Simulation summary

BaAuZnIn [R3m, No. 160], neutral zinc antisite on the gold site, 32-atom host supercell, chemical potentials taken from the elemental phases
functional: DFT (r2SCAN)
defect formation energy: 0.92 eV

Rb<sub>2</sub>KCoH<sub>6</sub> [Fm-3m, No. 225], neutral hydrogen self-interstitial, 40-atom host supercell, chemical potentials taken from the elemental phases
functional: hybrid DFT (HSE06)
remark: doubtful: it includes the strain energy of another functional's geometry
defect formation energy: 2.07 eV

Ti<sub>6</sub>IrGe<sub>2</sub> [P-62m, No. 189], neutral germanium vacancy defect, 27-atom host supercell, chemical potentials taken from the elemental phases
functional: hybrid DFT (HSE06)
remark: doubtful: it includes the strain energy of another functional's geometry
defect formation energy: 4.03 eV

Cu<sub>2</sub>Ti<sub>3</sub>CrS<sub>8</sub> [R-3m, No. 166], neutral copper antisite on the titanium site, 28-atom host supercell, chemical potentials taken from the elemental phases
functional: DFT (r2SCAN)
remark: not the ground state
defect formation energy: 4.19 eV

NaAuS [P6<sub>3</sub>/mmc, No. 194], neutral gold vacancy defect, 24-atom host supercell, chemical potentials taken from the elemental phases
functional: DFT-PBEsol
remark: doubtful: the cell's symmetry or starting geometry may have kept it from a lower structure
defect formation energy: -0.26 eV

Al<sub>4</sub>PAs<sub>3</sub> [Pm, No. 6], neutral arsenic self-interstitial, 32-atom host supercell, chemical potentials taken from the elemental phases
functional: MS-PBEl
remark: doubtful: it includes the strain energy of another functional's geometry
defect formation energy: 3.17 eV

La<sub>2</sub>Ni<sub>3</sub>ZnSi<sub>4</sub> [P-4m2, No. 115], neutral silicon antisite on the nickel site (4-fold site), 30-atom host supercell, chemical potentials taken from the elemental phases
functional: DFT-PBEsol
defect formation energy: 0.24 eV

Cu2GeSe3 [P31m], neutral Se vacancy (next to 2 Cu and 2 Ge), 36-atom cell, from the pure elements
functional: PET-OMAD-S (machine-learned potential)
defect formation energy: 0.82 eV